Simulation summary

With r²SCAN+rVV10, we obtain for an isolated Cu adatom at the B-type step (triangular microfacet) on Pd(111) (remark: this method missed its lab check on barriers; the slab's magnetism may be an artefact) an Ed on the upper terrace (hop mechanism) of 0.116 eV, an energy barrier for hops parallel to the step, at its lower edge of 0.376 eV, an activation energy for hopping down over the step edge, starting at the upper edge of 0.620 eV, an excess energy of the hop-down transition state over the terrace-hop transition state of 0.554 eV, a step-down diffusion barrier via atomic exchange, relative to the upper-edge site of 0.292 eV and an Ehrlich–Schwöbel barrier via atomic exchange (saddle-point energy at the step minus that on the terrace) of 0.226 eV.
With r²SCAN+rVV10, we obtain for an isolated Hf adatom at the A-type step (square microfacet) of Ir(111) (remark: this method missed its lab check on barriers) an Ed on the upper terrace (hop mechanism) of 0.450 eV, an energy barrier for hops parallel to the step, at its lower edge of 0.676 eV, an activation energy for hopping down over the step edge, starting at the upper edge of 0.969 eV, an excess energy of the hop-down transition state over the terrace-hop transition state of 0.730 eV, a step-down diffusion barrier via atomic exchange, relative to the upper-edge site of 0.743 eV and an Ehrlich–Schwöbel barrier via atomic exchange (saddle-point energy at the step minus that on the terrace) of 0.504 eV.